Task: estimate the PBEsol result for YNi₄B (P6/mmm) (remark: not checked against measurements).
Answer: ballistic conductance per area (across the (0001) plane) 0.649 ×10¹⁵ S/m², ballistic conductance per area (across the (10-10) plane) 0.346 ×10¹⁵ S/m², ballistic conductance per area (across the (11-20) plane) 0.348 ×10¹⁵ S/m², ballistic conductance per area (across the (10-11) plane) 0.493 ×10¹⁵ S/m² and ballistic conductance per area (mean over all planes) 0.488 ×10¹⁵ S/m²

Q: What does scalar-relativistic r2SCAN give for an isolated neutral Co–Cs atom pair (lowest electronic state found)?
A: The highest occupied orbital energy (0.3 Å apart) is -2.88 eV, the highest occupied orbital energy (0.35 Å apart) is -5.15 eV, the highest occupied orbital energy (0.4 Å apart) is -6.65 eV, the highest occupied orbital energy (0.45 Å apart) is -2.62 eV, the highest occupied orbital energy (0.5 Å apart) is -2.68 eV and the highest occupied orbital energy (0.6 Å apart) is -2.27 eV.

Q: What does ωB97X-D3(BJ) give for gaseous TaClBr3⁺ (singlet, cation of: tribromochlorotantalum)?
A: The zero-point energy is 0.119 eV, the lowest harmonic wavenumber is 81 cm-1 and the highest harmonic wavenumber is 473 cm-1.

Q: What does RPBE give for Ta (Im3̄m) (in shear on (110) along [001], other stresses relaxed) (remark: past the first instability in r2SCAN)?
A: The true shear stress (at 38.5% shear strain) is 13.8 GPa.

Q: What does HSE06 on r2SCAN+rVV10 geometries give for polar orthorhombic (Pca21) ZrO2 with Ce on 9.38% of the cation sites (stress-free, one quasi-random Zr29Ce3O64 cell, lowest unconstrained path found for polarization reversal in 32 formula units) (remark: not checked against measurements)?
A: The switching barrier is 24.6 meV per formula unit.

Q: What does PBEsol give for diffusion of the interstitial C along the Σ5 (310)[001] symmetric tilt grain boundary in L12 Al3Sc (remark: not checked against measurements)?
A: The segregation energy from the same defect in bulk Al3Sc (negative if bound) is -0.81 eV.

Task: estimate the HSE06 result for Mg migration by the interstitial mechanism in wurtzite AlN (P63mc) (path: the lowest for long-range travel within one plane, charge +2) (remark: not checked against measurements).
Answer: migration barrier 1.83 eV

Task: estimate the r²SCAN result for S on O's site next to interstitial Na in α-quartz SiO2 (P3221) (charge -1, atom: Na with 7 O at 2.29 to 2.96 Å, 1 S at 2.54 Å and 2 Si at 2.94 to 2.96 Å, part of the defect).
Answer: Bader charge of Na (ground state) 0.87 e

Task: estimate the r2SCAN-D4/SMD//B3LYP-D4 result for the aqueous cleavage of the Si-F bond of Si(OSiH3)3-F (a cluster model of fluorinated SiO2) by OH⁻ (3 further explicit waters, etchant at 1 mol/L, associative path) (remark: this method missed its lab check; the change with temperature is unreliable; rough, as its top isn't a saddle).
Answer: log10 of the Eyring rate per bond in s⁻¹ (80 °C, 1 mol/L of etchant) 5.2

Task: estimate the LAK on r2SCAN geometries result for a Zn atom (bonded to 4 O; 2.95 Å from the defect) at an O vacancy (charge +2; the missing O was bonded to 2 In and 2 Zn; nearest metals In at 2.2 Å, In at 2.4 Å, Zn at 2.7 Å, Zn at 2.9 Å and Zn at 3.1 Å) in amorphous InGaZnO₄ generated with a cooling rate of 270 K/ps (remark: such values missed their lab check; a learned potential made the glass).
Answer: quadrupole coupling C_Q of ⁶⁷Zn 24.6 MHz

Q: What does CCSD(T)//ωB97X-D3(BJ) give for dissociative electron ionisation of an isolated CaI molecule (products: Ca, I⁺, 2 e⁻) (remark: not checked against measurements)?
A: The thermochemical threshold energy at 0 K is 12.92 eV.

Task: estimate the transition-state theory on ωB97M-V//r2SCAN+rVV10 result for the reaction N-H* + Hf(MeCp)2Me(OMe) → N-Hf(MeCp)2(OMe)* + CH4 (Hf(MeCp)2Me(OMe) = methoxo(methyl)bis(methylcyclopentadienyl)hafnium) at a full inhibitor layer of acetylacetone (enol) (bound by Hacac + NH2* → C5H7O2* + NH3; 3.4 per nm²), less one molecule per cell, on a-Si₃N₄ with 4.3 NH₂/nm² and 4.3 NH/nm² (1.16 nm² cell, gas at 10 Pa) (remark: not checked against measurements; an unconfirmed saddle; its edge-sharing tetrahedra may be unusually reactive; one patch of a glass that a learned potential made; the separated products may be too high; the slab has a lower form; with estimated vibrations).
Answer: log10 of the net rate per site in s⁻¹, ignoring competing reactions (150 °C) -21.3, log10 of the net rate per site in s⁻¹, ignoring competing reactions (250 °C) -18.1 and log10 of the net rate per site in s⁻¹, ignoring competing reactions (350 °C) -16.0